| compound | symmetry | case | theory | result |
|---|---|---|---|---|
| Si₇V₄Zn (2 2 1̄) surface | C2/c, no. 15 | - | r²SCAN | surface formation energy 1.96 J m-2 |
| CuGa4As3S2 | I-4m2 | (001) surface | r²SCAN | surface formation energy 0.39 J m-2 |
| F₅GaHg (1 0 2̄) surface | C2/c, no. 15 | - | r2SCAN+rVV10 | surface formation energy 0.56 J m-2 |
| TaNbInC | P-3m1 | - | r²SCAN | net magnetic moment μ 0.00 μ_B/atom |